Simulation summary

| Formula | Symmetry | Case | Functional | Remark | Result |
|---|---|---|---|---|---|
| orthorhombic CuIn4 | Ccce | (110) face, thickness t = 8.2 Å | PBEsol | - | work function 3.97 eV |
| AuCuSn2 | P-3m1 | - | PBEsol | - | volume 20.3 Å³/atom |
| orthorhombic zirconium diselenide | Pca21 | neutral Zr vacancy (V_Zr), supercell size: 24 atoms, chemical potential limit: Se-rich | PBEsol | - | formation energy 2.03 eV |
| ZrTiSn2S8 | - | atomically thin sheet | HSE06 | doubtful: it includes the strain energy of another functional's geometry | mixing energy relative to isostructural TiSnS4 and ZrSnS4 sheets 3.762 meV/atom |